DFT results

formula & space group & theory & remark & result \\
\hline
hexagonal CoTe & P6₃/mmc, #194 & LDA (VWN) & - & DOS within ~0.4 eV of E_F 0.906 states/eV per atom \\
tetragonal Ti₂Si & P4/nmm, #129 & PET-OMat-S (machine-learned potential) & - & total-energy difference E − E_P6̄2m 38.98 meV atom⁻¹ \\
rhombohedral ScIn₃Se₆ & R3m, #160 & HSE06+D3(BJ) & - & calculated lowest direct band-gap energy E_dir 1.363 eV \\
monoclinic Hf₂ZrSe₅S & Cm, #8 & mBEEF & doubtful & CBM effective mass 0.56 mₑ \\